PET-OMAD-S (machine-learned potential) gives Al6Ge2Pt (space group #189) a minimum optical phonon frequency ω_min at the Γ point (imaginary modes negative) of 87.22 cm-1. r2SCAN gives O5Ru2 (space group #12) a minimum optical phonon frequency ω_min at the Γ point (imaginary modes negative) of 170.3 cm-1. PBEsol predicts that Al2AsB2N3 (space group #25) has a minimum optical phonon frequency ω_min at the Γ point (imaginary modes negative) of -210.7 cm-1. r2SCAN gives O2SSeSnSr2 (space group #8) (biaxially strained by -0.5% in the (100) plane) a minimum optical phonon frequency ω_min at the Γ point (imaginary modes negative) of 84.58 cm-1, an orientationally averaged electronic relative permittivity ε_r,∞ of 4.964 and a polarization-averaged long-wavelength refractive index of 2.228. PBEsol gives OSnZn3 (space group #221) a minimum optical phonon frequency ω_min at the Γ point (imaginary modes negative) of -133.8 cm-1. PET-OMat-S (machine-learned potential) gives B2CLaNi2 (space group #139) a minimum optical phonon frequency ω_min at the Γ point (imaginary modes negative) of 152.5 cm-1. r2SCAN gives BeHg4SSe4 (space group #160) a minimum optical phonon frequency ω_min at the Γ point (imaginary modes negative) of 14.33 cm-1. r2SCAN gives Mo8FeW (space group P-1) (remark: not the ground state) a minimum optical phonon frequency ω_min at the Γ point (imaginary modes negative) of 139.1 cm-1. PBEsol predicts that Mg2PbS3 (space group #164) has a minimum optical phonon frequency ω_min at the Γ point (imaginary modes negative) of 74.45 cm-1. PBEsol gives La2SrZn3 (space group #123) a minimum optical phonon frequency ω_min at the Γ point (imaginary modes negative) of 62.03 cm-1. MACE-MPA-0 (machine-learned potential) predicts that K2CaCd2Te4 (space group C2/m) has a minimum optical phonon frequency ω_min at the Γ point (imaginary modes negative) of 37.84 cm-1. HSE06+D3(BJ) predicts that Ga2SSe (space group #156) (+1.5% uniaxial strain parallel to [1-100]) has a minimum optical phonon frequency ω_min at the Γ point (imaginary modes negative) of 24.00 cm-1. PBEsol predicts that CoGeLa2 (space group #160) (constrained to the La2CoSi lattice) has a minimum optical phonon frequency ω_min at the Γ point (imaginary modes negative) of 32.98 cm-1. PBEsol gives MgS (space group #136) a minimum optical phonon frequency ω_min at the Γ point (imaginary modes negative) of 41.88 cm-1, a mean κ_lat (T = 300 K) of 14.62 W/m-K, a lattice thermal conductivity perpendicular to the c axis at 300 K of 13.18 W/m-K, a lattice thermal conductivity κ_L along c at 300 K of 17.50 W/m-K and an isotropic average of the lattice thermal conductivity tensor at 300 K in the absence of isotopic disorder of 15.01 W/m-K. r2SCAN predicts that InIrRhTi (space group #119) (biaxially strained by +0.5% in the (001) plane) has a minimum optical phonon frequency ω_min at the Γ point (imaginary modes negative) of 136.3 cm-1. PBEsol gives B2NP (space group #156) (at p = 16 GPa) a minimum optical phonon frequency ω_min at the Γ point (imaginary modes negative) of 258.4 cm-1.